[DFT-r2SCAN] YAG (Y3Al5O12) [Ia-3d], Ni on Y's site (remark: this charge state isn't settled): Ni site-projected magnetic moment inside the PAW augmentation sphere, defect charge +2 = 0.95 μ_B